Simulation summary

orthorhombic ZrO2 (space group Pbca, antipolar) (coherent with the (011) plane of the polar phase at -2% biaxial strain, in its own most stable orientation) was studied in r2SCAN+rVV10, where its volume per cation site equals 33.00 Å³ and its mean in-plane stress (positive if tensile) equals -7.5 GPa. Within r2SCAN+rVV10, a neutral C atom on Si's site in clean Si(001)-2×1, strained by +3.0% in its plane (cell area 2.51 nm²) (remark: a bare dimer is flat rather than buckled in some state; on this stretched face a flat dimer may be lower) is found to have a change in the cell's outward dipole (with C in the top atomic layer, from the slab with C in the ninth atomic layer) of 0.05 e Å, a change in the cell's outward dipole (with C in the second atomic layer, from the slab with C in the ninth atomic layer) of 0.02 e Å, a change in the cell's outward dipole (with C in the third atomic layer (between the dimer rows), from the slab with C in the ninth atomic layer) of 0.08 e Å, a change in the cell's outward dipole (with C in the third atomic layer (under a dimer row), from the slab with C in the ninth atomic layer) of 0.12 e Å, a change in the cell's outward dipole (with C in the fourth atomic layer (between the dimer rows), from the slab with C in the ninth atomic layer) of 0.04 e Å and a change in the cell's outward dipole (with C in the fourth atomic layer (under a dimer row), from the slab with C in the ninth atomic layer) of 0.08 e Å. Within HISS, interstitial O near the interface of amorphous SiO2 on amorphous InGaZnO4 (4.7 Å into the amorphous InGaZnO4 from interface 1, bonded to 1 In + 1 O + 1 Zn at charge +2, bonded to 1 Ga + 1 In + 1 Zn at charge -2) (remark: one site in one model; a metastable level in HSE06; not converged with the cell's size; the same calculation in HSE06 missed its lab check) is found to have a transition level above valence band of amorphous InGaZnO4 (-1/-2) of 1.79 eV. The band of the bend of OH bonded to Ga and In (the lower in wavenumber of 2 such; one mode per cell) at the reacting site after the step O-GaMe2* + H2O → O-GaMe(OH)* + CH4 (earlier: GaMe3 binds at O-H and loses Me as CH4) on amorphous InGaZnO4 with 6.9 OH per nm² (1.2 nm² cell) was studied in PBEsol (remark: not checked against measurements; one small patch, and a learned potential made the glass; the product may have lower forms; rough, from few k-points), where its infrared intensity (per cell, summed over both in-plane directions) equals 41 km/mol. Within r2SCAN+rVV10//rev-vdW-DF2, the reaction WBr5(g) + 5/2 CH3CH2OH(g) → W(s) + 5/2 CH3CHO(g) + 5 HBr(g) (remark: this method missed its lab check, putting depositions too far uphill) is found to have an electronic reaction energy of 3.56 eV, a reaction free energy with each gas at 1 bar (200 °C) of 0.18 eV, a reaction free energy with each gas at 1 bar (300 °C) of -0.38 eV and a reaction free energy with each gas at 1 bar (400 °C) of -0.93 eV. the reaction MoO2Br2* → MoO2Br* + Br* on Si-terminated tetragonal MoSi2(112) precovered with 7.3 H per nm² (1.24 nm² cell) was studied in RPBE//rev-vdW-DF2 (remark: the surface itself rearranges; the layer rearranges into a higher form than its reference, and a lower one may exist; the saddle has no imaginary mode on a rigid slab), where its activation barrier from the adsorbed reactant equals 0.81 eV. Within one-shot HSE06 on r2SCAN+rVV10 orbitals and geometries, a slab model of the tetragonal Hf0.5Zr0.5O2 (100) surface (P42/nmc, free-standing, 8 cation layers) (indexed using lattice parameters 3.6, 3.6 and 5.2 Å, alternating planes of hafnium and zirconium, uptake of 1 HF per 37 Å² cell on each face) (remark: not checked against measurements; the bare film is only metastable; it may have no barrier to the lower form; sensitive to the arrangement of H; only metastable) is found to have a change in ionisation energy from the bare film (from the bulk band edge, mean of both faces) of 0.41 eV. Within r2SCAN-D4/SMD//B3LYP-D4, the aqueous cleavage of the Sn-O bond of Sn(OH)3-OSn(OH)2CH3 (a cluster model of a tin-oxo resist) by F⁻ (3 further explicit waters, etchant at 1 mol/L, a path on which the metal first binds the new group) (remark: this method missed its lab check; the change with temperature is unreliable; the metal has fewer neighbors than in many solids, so may react far more easily than its film; the metal may hold too few waters; ωB97M-V's barriers on metals are below measured ones; forms with a further bridge, which can be much lower, were left out) is found to have a log10 of the Eyring rate per bond in s⁻¹ (80 °C, 1 mol/L of etchant) of 6.6. A C atom (bonded to 2 H, N and C; one of 3 alike) of intact adsorbed NEt3 on adsorbate-free Co (0001) facet (θ = 1.19 nm⁻²) was studied in RPBE ΔSCF on r2SCAN+rVV10 geometries (remark: not checked against measurements; the hole is probably overscreened in this small cell), where its core-level C 1s binding-energy shift (relative to C bonded to 2 H, N and C in gaseous NEt3, after adding the adsorbate-free surface's work function) equals -0.30 eV. Within PBEsol, Hf0.5Zr0.5O2:Sn (Pca2₁, Sn on 6.25% of cation sites) ((111) layer under equibiaxial strain of 0%, one Hf15Zr15Sn2O64 special quasi-random cell, domain-wall-free switching with interchange of spacer and polar sublayers) (remark: the same calculation in r2SCAN+rVV10 missed its lab check; another path to the same state is lower; real films switch at far lower fields) is found to have an intrinsic coercive field from the path's steepest slope (forward) of 12.8 MV/cm and an intrinsic coercive field from the path's steepest slope (backward) of 12.4 MV/cm. AlClI3(a) → AlClI2(a) + I(a) on the Al-terminated (100) face of NiAl was studied in harmonic transition-state theory on r2SCAN+rVV10//rev-vdW-DF2 (remark: the same calculation in rev-vdW-DF2 missed its lab check on barriers; an adsorbate has partly split), where its log10 of the forward rate constant in s⁻¹ (200 °C) equals 11.6, its log10 of the forward rate constant in s⁻¹ (300 °C) equals 11.7 and its log10 of the forward rate constant in s⁻¹ (400 °C) equals 11.8. H_O (one H on an O site) in amorphous Ga-Sn-Zn oxide with Ga:Sn:Zn = 1:2:4 was studied in HISS (remark: a learned potential made the glass; not checked against measurements; leaves out levels buried in the valence band; some of its traps are shallow in r2SCAN, and may ionise in a larger cell), where its standard deviation over sites of the filled Kohn-Sham defect level (charge -1) equals 0.35 eV.